First-principles data

quartz (SiO2) (space group P3_221), Si-site B paired with a K interstitial defect, charge +1, spin 1/2, about C1 symmetry, nucleus: O with 2 Si at 1.59 to 1.62 Å, 2.6 Å from the atom with the most spin by r2SCAN on HSE06 geometries (remark: in a test radical the isotropic part was over 25% off the all-electron value) -> ¹⁷O isotropic hyperfine coupling constant -3.51 MHz, anisotropic ¹⁷O hyperfine coupling constant b (A∥ = a + 2b) -5.22 MHz
amorphous oxide of In and Ga in the atomic ratio 1:5, O atom (bonded to 1 In and 2 Ga; 1.97 Å from the defect) at an O vacancy (charge +2; the missing O was bonded to 3 Ga; nearest metals Ga at 2.1 Å, Ga at 2.3 Å, Ga at 2.7 Å, Ga at 2.7 Å and Ga at 3.8 Å) by r2SCAN meta-GGA (remark: not checked against measurements; a learned potential made the glass; without the cell's charged background, about 0.2 eV higher per unit of positive charge; with the core hole its sign may differ) -> initial-state ΔBE(O 1s) vs. the O mean in the defect-free film 0.41 eV, initial-state ΔBE(O 1s) vs. the same atom without the defect 0.79 eV
bare Ir(111), Cl atom (in Cl3Ti; bonded to Ti) of the adsorbed product of the step TiCl4 → TiCl3* + Cl*, coverage 0.98 per nm² by r2SCAN ΔSCF on r2SCAN+rVV10 geometries (remark: its lab check passed, but had no case like this; the product may have lower forms) -> Cl 2p3/2 binding energy (referenced to the Fermi level, calibrated to one measured line) 198.11 eV
wurtzite AlN (space group P6_3mc), Al-site Sc paired with Al-site Ti, charge -1, spin 1, about Cs symmetry, nucleus: N with 2 Al at 1.81 Å, 1 Ti at 2.03 Å and 1 Sc at 2.05 Å, 2.03 Å from the atom with the most spin by HSE06 hybrid DFT -> p-projected spin magnetization within the atom's PAW sphere -0.010 electrons
reaction 4 Ni2Al3(s) + [Al(N(CH3)2)3]2(g) → 8 NiAl(s) + 6 AlN(s) + 3 C(s) + 9 CH4(g) by r2SCAN+rVV10//rev-vdW-DF2 (remark: this method missed its lab check, putting depositions too far uphill) -> reaction energy without zero-point or thermal corrections -18.12 eV, Gibbs free energy of reaction at 200 °C and 1 bar partial pressure of each gas -23.66 eV, Gibbs free energy of reaction at 300 °C and 1 bar partial pressure of each gas -24.64 eV, Gibbs free energy of reaction at 400 °C and 1 bar partial pressure of each gas -25.60 eV
LaCl3(10-10), reaction La* + 3 Cl* + 3 H2O(g) → La vacancy + La(OH)3(g) + 3 HCl(g) at a top La atom (originally bonded to 8 Cl), 1.96 nm² cell by RPBE//r2SCAN+rVV10 (remark: r2SCAN+rVV10 missed its lab check on which materials etch) -> overall reaction energy per removed atom 4.12 eV
amorphous In-Ga-Zn oxide (In:Ga:Zn = 2:1:3), O atom (bonded to 2 In and 2 Zn at 1.91 to 2.25 Å), defect-free, quenched sample 3 by r2SCAN with semicore states (remark: such values missed their lab check; a learned potential made the glass) -> ¹⁷O quadrupolar coupling constant C_Q -1.72 MHz
clean (001) surface of tetragonal, β-Mo2N-structured W2N, ordered monolayer of the amine C12H27N (R-NH2 → RNH2*, R = dodecyl), grafting density 3.64 molecules/nm², 2 per simulation cell by r2SCAN+rVV10 on rev-vdW-DF2 geometries (remark: not checked against measurements) -> WF of the uncoated surface 3.92 eV
wurtzite GaN (space group P63mc), In on Ga's site next to Li on Ga's site, charge -1, spin 1/2, about Cs symmetry, nucleus: Ga with 4 N at 1.93 to 1.96 Å, 1.94 Å from the atom with the most spin, mean of 2 alike by PBEsol on HSE06 geometries -> e²qQ/h for ⁶⁹Ga 13.6 MHz, spin density integrated over the atom's Voronoi cell -0.001 electrons
A-La2O3, La-site Ti, μ_tot(q = +2) = 1 μB, μ_tot(q = +1) = 0 μB by DD-r2SCAN (remark: such values missed their lab check) -> emission linewidth at 0 K for electron capture by the +2 charge state 0.48 eV
Br-doped CdTe (F-43m, 2.3×10²⁰ cm⁻³, 1.56% of Te sites substituted), non-SOC calculation, ordered array of charge-neutral dopants, undoped r2SCAN+rVV10 cell parameters by TASK on r2SCAN geometries (remark: not checked against measurements) -> band velocity at the Fermi surface normalized to the undoped band's (corrected for the dopant array's band folding) 0.98, spectral weight of the unfolded band at the Fermi surface 91 %, contribution of bromine orbitals to the band on the Fermi surface (FS) 1.1 %, percentage contribution of the replaced atom to the undoped band at the Fermi level 0.8 %
vacant Al site near the interface of SiO2 on both polar faces of Al0.25Ga0.75N, 3.9 Å inside Al0.25Ga0.75N from its N-polar (000-1) interface with SiO2 (interface 2), bonded to 4 N by HISS (remark: one site in one model; a metastable level in HSE06; the defect moves or rebonds away from this site; not converged with the cell's size; a broken-symmetry spin state; the same calculation in HSE06 missed its lab check) -> E(+2/+1) − EV, with EV of Al0.25Ga0.75N 0.95 eV
ferroelectric orthorhombic HfO2, Hf-site Al paired with Hf-site Ti, charge 0, spin 1/2, about C1 symmetry, nucleus: Hf with 7 O at 2.02 to 2.26 Å, 2.23 Å from the atom with the most spin by PBEsol on HSE06 geometries (remark: a lower, rearranged state exists; the electron may be partly the host's own) -> spin density integrated over the atom's Voronoi cell -0.005 electrons
α-Al2O3 (space group R-3c), Al-site Ca paired with Al-site Zn, charge -1, spin 1/2, about C1 symmetry, nucleus: Al with 6 O at 1.82 to 1.97 Å, 1.97 Å from the atom with the most spin by HSE06 hybrid DFT -> ²⁷Al nuclear quadrupole coupling constant (NQCC) 3.53 MHz, η_EFG 0.42, spin density integrated over the atom's Voronoi cell -0.008 electrons, PAW-sphere s spin population of the atom -0.002 electrons, p-projected spin magnetization within the atom's PAW sphere -0.004 electrons, integrated d spin density inside the atomic PAW sphere -0.002 electrons
HfZrO4 (space group Pc), Al on Zr's site next to N on O's site, polar orthorhombic phase, Hf and Zr in alternate (001) planes, charge +3, spin 1/2, on the O site with 1 Hf and 2 Zr at a mean 2.11 Å, about C1 symmetry, nucleus: O with 1 N at 1.35 Å and 2 Hf at 2.22 to 2.30 Å, 1.35 Å from the atom with the most spin by r2SCAN on HSE06 geometries (remark: in a test radical the isotropic part was over 25% off the all-electron value) -> ¹⁷O isotropic hyperfine coupling constant -20.4 MHz, anisotropic ¹⁷O hyperfine coupling constant b (A∥ = a + 2b) -22.9 MHz
amorphous multicomponent oxide with In, Ga and Zn cations in a mole ratio of 2:3:1, O atom (bonded to 1 In and 2 Ga at 1.86 to 2.25 Å), melt-quench model no. 7, without defects by r2SCAN with semicore states (remark: such values missed their lab check; a learned potential made the glass; the sign means little, as η is near 1) -> ¹⁷O quadrupolar coupling constant C_Q 4.36 MHz
reaction Ru(Me-amd)2(CO)2* → Ru(CH3NC(CH3)NCH2)(Me-amd)(CO)2* + H* on Ru(0001) precovered with 5.0 H per nm², 1.59 nm² cell, Me-amd: N,N'-dimethylacetamidinate by RPBE//rev-vdW-DF2 (remark: the search may have missed a lower arrangement of the layer) -> barrier height from the adsorbed reactant to the transition state 0.48 eV, apparent activation energy relative to the gas-phase reactant -0.03 eV
amorphous multicomponent oxide with In, Ga and Zn cations in a mole ratio of 3:2:1, Ga atom (bonded to 4 O at 1.83 to 1.89 Å), melt-quench model no. 6, without defects by r2SCAN with semicore states (remark: such values missed their lab check; a learned potential made the glass) -> ⁷¹Ga NMR quadrupolar coupling parameter C_Q -19.5 MHz
rutile GeO2 (space group P4_2/mnm), Ge-site Ru, charge 0, spin 1, about D2h symmetry, nucleus: Ru with 6 O at 1.95 Å, part of the defect and with the most spin by r2SCAN on HSE06 geometries (remark: transition-metal guests' couplings missed their lab check; the orbital term is left out, and may be large) -> isotropic HFCC of ¹⁰¹Ru 79.5 MHz, dipolar hyperfine coupling T of ruthenium-101 (A∥ = a_iso + 2T) -17.1 MHz
amorphous oxide of Ga and Zn in the atomic ratio 1:1, Ga atom (bonded to 5 O; 3.60 Å from the defect) at an O vacancy holding one H (charge -1; as H on metal; the missing O was bonded to 2 Ga and 2 Zn; nearest metals Ga at 1.7 Å, Zn at 2.1 Å, Ga at 2.3 Å, Zn at 2.4 Å and Zn at 2.8 Å) by r2SCAN meta-GGA (remark: not checked against measurements; a learned potential made the glass; it may ionize in a larger cell; metals trap two of the electrons; without the cell's charged background, about 0.2 eV higher per unit of positive charge; with the core hole its sign may differ) -> initial-state ΔBE(Ga 1s) vs. the Ga mean in the defect-free film 0.04 eV, initial-state ΔBE(Ga 1s) vs. the same atom without the defect -0.10 eV
the reaction Al(acac)(CH3)* → Al(acac)* + CH3* on Al-terminated Ni2Al3(10-11), acac: acetylacetonate by optB88-vdW//rev-vdW-DF2 (remark: the same calculation in rev-vdW-DF2 missed its lab check; only an estimate, as no saddle converged) -> barrier height from the adsorbed reactant to the transition state 0.97 eV
diamond cubic Si (space group Fd-3m), Au on Si's site next to interstitial Na, net spin 0 μB at charge 0 and 1 μB at charge -1, in a metastable form at charge 0 by HSE06 + one-dimensional multiphonon theory (remark: the spin is unsure; a lower electronic state was found; the carrier changes its orbital on the way; other routes probably dominate; such values missed their lab check badly, and real capture can be far faster) -> direct multiphonon electron capture cross-section at room temperature, charge state 0 1.6e-19 cm², direct multiphonon electron capture cross-section at 150 K, charge state 0 3.6e-21 cm², direct multiphonon electron capture cross-section at 450 K, charge state 0 1.5e-18 cm², direct multiphonon rate coefficient for electron capture at room temperature into the defect with initial charge q = 0 3.4e-12 cm³/s, Eσ for electron capture near 300 K, initial charge state q = 0 0.15 eV
monoclinic Ga2O3, Ga-site Ge paired with Ga-site Ti, charge +1, spin 1/2, on the Ga site with 4 O at a mean 1.84 Å and the Ga site with 6 O at a mean 2.00 Å, about C1 symmetry, nucleus: Ti with 6 O at 1.96 to 2.13 Å, part of the defect and with the most spin by PBEsol on HSE06 geometries (remark: transition-metal guests' couplings missed their lab check; the orbital term is left out, and may be large) -> ⁴⁷Ti anisotropic hyperfine coupling b (A∥ = a + 2b) 13.2 MHz
the gas-phase protolysis Ta(CH3)3Cl2 + CH3SH → Ta(CH3S)(CH3)3Cl + HCl by transition-state theory with Eckart tunneling on ωB97M-V//ωB97X-D3(BJ) (remark: this method missed its lab check on rates) -> log10 of the high-pressure-limit rate constant (cm³ molecule⁻¹ s⁻¹) at 100 °C -25.7, log10 of the high-pressure-limit rate constant (cm³ molecule⁻¹ s⁻¹) at 200 °C -23.3, log10 of the high-pressure-limit rate constant (cm³ molecule⁻¹ s⁻¹) at 300 °C -21.6, log10 of the high-pressure-limit rate constant (cm³ molecule⁻¹ s⁻¹) at 400 °C -20.4